r2SCAN meta-GGA gives Ni2Pd5Au2 (P-1, No. 2) an avg. Bader vol. (Ni) of 11.2 Å^3, an avg. Bader vol. (Pd) of 15.2 Å^3 and an avg. Bader vol. (Au) of 17.3 Å^3.